Calculated properties

Task: estimate the HSE06 result for a defect pair of a germanium dopant on a gallium site and a sulfur dopant on an oxygen site (Ge_Ga–S_O) in beta-Ga2O3 (C2/m) (remark: Ge_Ga–S_O(+5) may not be converged; the host may rearrange around Ge_Ga–S_O(+5); S_O(+4) may not be converged; the host may rearrange around S_O(+4)).
Answer: pairing energy for (Ge_Ga-S_O)⁵⁺ from Ge_Ga⁺ + S_O⁴⁺ (positive if bound) -1.65 eV

Task: estimate the HSE06 result for a defect pair of a beryllium dopant on a gallium site and a gallium vacancy defect (Be_Ga–Vac_Ga) in wurtzite GaN (P6_3mc) (remark: Be_Ga–v_Ga(+1) can rearrange into a lower defect; the host may rearrange around Be_Ga–v_Ga(+1); Be_Ga–v_Ga can rearrange into a lower defect).
Answer: pairing energy for (Be_Ga-Vac_Ga)⁺ from Be_Ga⁰ + Vac_Ga⁺ (positive if bound) 0.80 eV

Task: estimate the HSE06 result for a defect pair of a gallium dopant on an aluminum site and an interstitial copper atom (Ga_Al–Cu_i) in corundum (Al2O3).
Answer: pairing energy for Fermi level at the valence band maximum (positive if bound) -0.03 eV, pairing energy for Fermi level in the middle of the gap (positive if bound) 0.07 eV and pairing energy for neutral defects (positive if bound) 1.23 eV

Task: estimate the PBE0 result for a defect pair of a lanthanum dopant on a hafnium site and a silicon dopant on a hafnium site (La_Hf–Si_Hf) in o-HfO2 (Pca2_1).
Answer: pairing energy for (La_Hf-Si_Hf)⁰ from La_Hf⁻ + Si_Hf⁺ (positive if bound) 0.85 eV and pairing energy for (La_Hf-Si_Hf)⁻ from La_Hf⁻ + Si_Hf⁰ (positive if bound) 0.72 eV

Task: estimate the HSE06 result for a defect pair of a nitrogen dopant on an oxygen site and an interstitial hydrogen atom (N_O–H_i) in monoclinic ZrO2 (P2_1/c).
Answer: pairing energy for (N_O-H_i)²⁺ from N_O⁺ + H_i⁺ (positive if bound) 0.75 eV, pairing energy for (N_O-H_i)⁰ from N_O⁻ + H_i⁺ (positive if bound) 0.78 eV and pairing energy for (N_O-H_i)²⁻ from N_O⁻ + H_i⁻ (positive if bound) -0.16 eV

Q: What does HSE06 give for a defect pair of a scandium dopant on a silicon site and a scandium dopant on a silicon site (Sc_Si–Sc_Si) in 4H-SiC?
A: The pairing energy for (Sc_Si-Sc_Si)⁰ from Sc_Si⁰ + Sc_Si⁰ (positive if bound) is -0.02 eV, the pairing energy for (Sc_Si-Sc_Si)⁻ from Sc_Si⁻ + Sc_Si⁰ (positive if bound) is -0.03 eV and the pairing energy for (Sc_Si-Sc_Si)²⁻ from Sc_Si⁻ + Sc_Si⁻ (positive if bound) is -0.48 eV.

Task: estimate the HSE06 result for a defect pair of a lanthanum dopant on a hafnium site and an yttrium dopant on a zirconium site (La_Hf–Y_Zr) in HfZrO4 (Pc) (alloy in an ordered configuration).
Answer: pairing energy for (La_Hf-Y_Zr)²⁻ from La_Hf⁻ + Y_Zr⁻ (positive if bound) -0.09 eV

Task: estimate the PBE0 result for a defect pair of a boron dopant on a silicon site and an oxygen vacancy defect (B_Si–Vac_O) in quartz (SiO2) (P3_221).
Answer: pairing energy for (B_Si-Vac_O)⁺ from B_Si⁻ + Vac_O²⁺ (positive if bound) 4.80 eV, pairing energy for (B_Si-Vac_O)⁰ from B_Si⁰ + Vac_O⁰ (positive if bound) 3.18 eV and pairing energy for (B_Si-Vac_O)⁻ from B_Si⁻ + Vac_O⁰ (positive if bound) -0.16 eV

Q: What does HSE06 give for a defect pair of a chlorine dopant on a sulfur site and a rhenium dopant on a molybdenum site (Cl_S–Re_Mo) in molybdenite (MoS2) (P6_3/mmc) (remark: the donor level of Re_Mo is probably too deep)?
A: The pairing energy for (Cl_S-Re_Mo)²⁺ from Cl_S⁺ + Re_Mo⁺ (positive if bound) is -0.72 eV, the pairing energy for (Cl_S-Re_Mo)⁺ from Cl_S⁰ + Re_Mo⁺ (positive if bound) is 0.07 eV and the pairing energy for (Cl_S-Re_Mo)⁰ from Cl_S⁰ + Re_Mo⁰ (positive if bound) is 0.49 eV.

Task: estimate the PBE0 result for Zr on Al's site next to a vacancy of N in wurtzite AlN (P63mc).
Answer: pairing energy for (Zr_Al-Vac_N)³⁺ from Zr_Al⁺ + Vac_N²⁺ (positive if bound) -0.69 eV, pairing energy for (Zr_Al-Vac_N)²⁺ from Zr_Al⁺ + Vac_N⁺ (positive if bound) -0.29 eV, pairing energy for (Zr_Al-Vac_N)⁺ from Zr_Al⁺ + Vac_N⁰ (positive if bound) 1.27 eV, pairing energy for (Zr_Al-Vac_N)⁰ from Zr_Al⁰ + Vac_N⁰ (positive if bound) 2.58 eV, pairing energy for (Zr_Al-Vac_N)⁻ from Zr_Al⁰ + Vac_N⁻ (positive if bound) 3.16 eV and pairing energy for (Zr_Al-Vac_N)²⁻ from Zr_Al⁻ + Vac_N⁻ (positive if bound) 3.58 eV

Q: What does r2SCAN give for a defect pair of a scandium dopant on a magnesium site and a magnesium vacancy defect (Sc_Mg–Vac_Mg) in MgO (Fm-3m)?
A: The pairing energy for (Sc_Mg-Vac_Mg)²⁺ from Sc_Mg⁺ + Vac_Mg⁺ (positive if bound) is 0.01 eV, the pairing energy for (Sc_Mg-Vac_Mg)⁺ from Sc_Mg⁺ + Vac_Mg⁰ (positive if bound) is 0.34 eV, the pairing energy for (Sc_Mg-Vac_Mg)⁰ from Sc_Mg⁺ + Vac_Mg⁻ (positive if bound) is 0.70 eV and the pairing energy for (Sc_Mg-Vac_Mg)⁻ from Sc_Mg⁺ + Vac_Mg²⁻ (positive if bound) is 1.07 eV.